First-principles data

With transition-state theory on HSE06-D3(BJ)//r²SCAN+rVV10 with a ωB97M-V cluster correction, we obtain for the etch step (*N)2(*NH)SiF + HF(g) → (*N)(*NH)SiF2 + *NH (HF breaking the Si-N back bond (to *N)) on β-Si3N4(0001) with 6.0 OH and 6.0 NH per nm² (1.50 nm² cell) (remark: r2SCAN+rVV10 missed its lab check on barriers; a higher saddle may lie on the way; the saddle may be that of another motion; the surface is metastable, as it has a lower form) a log10 of the rate constant of crossing the barrier in s⁻¹ (from the adsorbed state, 25 °C) of -11.2, a log10 of the rate constant of crossing the barrier in s⁻¹ (from the adsorbed state, 250 °C) of -1.3 and a log10 of the rate constant of crossing the barrier in s⁻¹ (from the adsorbed state, 600 °C) of 3.9.